Calculated properties

Formula	Symmetry	System	Theory	Remark	Highest-frequency Γ mode without LO–TO splitting [cm^-1]
PbSe	-	two-dimensional crystal, uniaxially strained in-plane by +1%, normal to a shortest lattice vector, remaining dimensions unchanged	GFN1-xTB (tight binding)	without LO-TO splitting	200
CsCaBr2I	Pmma	-	AM05	without LO-TO splitting	206